Calculated properties

Crystal	Space group	Theory	Result	experiment
Bi3RbO4I2	Amm2	r2SCAN meta-GGA	formation energy -1.30 eV per atom	-
Rb2(N3)Br	P4/mbm	r2SCAN+rVV10	mean Bader charge (Rb) 0.85 e; mean Bader charge (N) -0.29 e; mean Bader charge (Br) -0.83 e	-
CuNi	P-3m1	r2SCAN meta-GGA	shear modulus 67.9 GPa; Young's modulus 182 GPa; Poisson ratio 0.34; density 9.25 g/cm³; hydrostatic bulk modulus 186 GPa; universal anisotropy index 0.37	Cu0.5Ni0.5 (alloy, Fm-3m): Young's modulus 200 GPa (film, homogeneous annealed foil, (111) texture, in-plane, microtensile test)
Pb3As2Te2S4	R-3m	r2SCAN+rVV10	mean electron effective mass 0.21 electron masses	-
ZnIrNi	C2/m	r2SCAN meta-GGA	interband ε2 (3 eV) 14; interband ε2 (5 eV) 6.5	-
GaKGeO4	P31c	HSE06 hybrid DFT	calculated band gap 5.12 eV	-
PdAu2	R-3m	r2SCAN meta-GGA	states at the Fermi level per eV per atom of its element (Pd 4d) 0.70; states at the Fermi level per eV per atom of its element (Au 5d) 0.084	-
K4Pa3NpSe8	R-3m	r2SCAN+rVV10	mean Bader charge (K) 0.79 e; mean Bader charge (Pa) 1.87 e; mean Bader charge (Np) 1.75 e; mean Bader charge (Se) -1.32 e	-
Au2Cu5Ge	I4/mmm	r2SCAN meta-GGA	colour CIELAB (L*) 83; colour CIELAB (a*) 3; colour CIELAB (b*) 8; colour CIELAB (C*) 9	-
Co6YLa	R3m	r2SCAN meta-GGA	electrons per atom (filled shells, Co 3d) 7.8; band centre from the Fermi level (filled shells, Co 3d) -2.47 eV	-
Nb2Mn3Ir	P63/mmc	r2SCAN meta-GGA	states at Fermi level with spin-orbit coupling 0.65 per eV per atom; cohesive energy with spin-orbit coupling 5.10 eV/atom	-
AgLiCl4	C2/c	r2SCAN+rVV10 shifted to the HSE06 gap	calculated onset above band gap 0.17 eV; onset of direct absorption at 10 per μm 2.13 eV; direct absorption at 589 nm 8.4 per μm; efficiency of an ideal solar cell 0.5 μm thick by direct absorption 23.4 %	-